Crystal	Symmetry	Method	Theoretical band gap [eV]
LaRu2Al2B	P4/mmm	r²SCAN+rVV10	0.00
kesterite-type Ag2ZnGeSe4	-	r²SCAN+rVV10	0.68
Sr3SnS4	Pm-3m	DFT-r2SCAN	0.69
Be2SiS4	I-4	DFT-r2SCAN	2.95
barium silver copper sulfide BaAg3CuS3	No. 63	DFT-r2SCAN	1.60
rubidium zirconium chloride RbZrCl5	No. 12	DFT-HSE06	4.07
GaPSeS3	P1	DD-RSH-CAM with spin-orbit coupling	3.46
rubidium potassium cadmium phosphide Rb2K2CdP2	No. 166	DFT-HSE06	1.39